DFT results

Calculations on trigonal Ga3Mg3O14Si2Ta (P321, no. 150) with r2SCAN (remark: without LO-TO splitting) yield a top zone-centre optical mode of 1021 cm^-1.